Calculated properties

Formula  Symmetry  Method  Result
Sc4Rh3Ag  P4/mmm  DFT (r2SCAN)  field gradient Vzz (Ag) 1.87 ×10²¹ V/m²; field gradient's asymmetry (Ag) 0.00
Ca$_5$Ga$_2$Al$_3$Sn intermetallic  P$\bar{6}$m2  DFT (r2SCAN)  field gradient Vzz (Ga) -2.81 ×10²¹ V/m²; field gradient's asymmetry (Ga) 0.00; quadrupole coupling size (Ga) 11.6 MHz; highest NQR line (Ga) 5.81 MHz; field gradient Vzz (Al) 0.31 ×10²¹ V/m²; field gradient's asymmetry (Al) 0.89